crystal, space group, method, incompressibility [GPa]
Ba₁₁Sb₄Te₅, Cc, r2SCAN+rVV10, 29